Computed values

MnTaB2 [Amm2, no. 38], (010) plane strained biaxially by +1.5% by PW91 → electronic DOS in a window of about ±0.2 eV centered on the Fermi energy 0.565 states/eV per atom, Fermi-surface average of vF 2.965 10⁵ m/s
Bi3TlSc2 [P-6m2, no. 187] by DFT (PBE) → electronic DOS in a window of about ±0.2 eV centered on the Fermi energy 0.678 states/eV per atom